Simulation summary

GGA-PBE predicts that N_S in CoSbS [P213, cubic] (1 in 8) (remark: doubtful: it includes the strain energy of another functional's geometry) has a substitution energy E_sub of 3.16 eV.
PET-OMat-S (machine-learned potential) gives Cd substituting for Zn in ZnN2H4Se [P21] (1 in 4) a substitution energy E_sub of 0.41 eV.
MACE-MPA-0 (machine-learned potential) predicts that In_Si in ZnCdSiO4 [I212121, orthorhombic] (1 in 4) has a substitution energy E_sub of 5.82 eV.
WC predicts that Zn substituting for Al in In2GaAlO6 [P-6m2] (1 in 4) (remark: doubtful: it includes the strain energy of another functional's geometry) has a substitution energy E_sub of 5.33 eV.
GGA-PBEsol gives B_C in TaZrC2 [R-3m, rhombohedral] (1 in 14) a substitution energy E_sub of 0.51 eV.
TPSS gives Zr_Ti in MoTi [Pm-3m, cubic] (1 in 16) (remark: doubtful: it includes the strain energy of another functional's geometry) a substitution energy E_sub of 0.38 eV.
r²SCAN gives Cu_Ni (site 2 of 2) in Ni3CoFe2B6 [Amm2, orthorhombic] (1 in 6) (remark: doubtful: it includes the strain energy of another functional's geometry) a substitution energy E_sub of 1.23 eV.
r²SCAN predicts that I substituting for Te in RhTe2 [Pa-3] (1 in 16) has a substitution energy E_sub of 0.67 eV.
PET-OMat-S (machine-learned potential) gives I substituting for Se (3-fold site) in Nb4VSe8 [P63/mmc] (1 in 16) a substitution energy E_sub of 0.71 eV.
MACE-MPA-0 (machine-learned potential) predicts that Li_Ag in AgPdMg2 [P4/mmm, tetragonal] (1 in 8) has a substitution energy E_sub of 0.18 eV.
MACE-MPA-0 (machine-learned potential) gives La_Sr in TiZrSr2O6 [I4/m, tetragonal] (1 in 6) a substitution energy E_sub of -1.02 eV.
PW91 gives Sb_Si in ordered CoSi0.25Ge0.75 [R3, rhombohedral] (1 in 4) (remark: doubtful: it includes the strain energy of another functional's geometry) a substitution energy E_sub of 1.84 eV.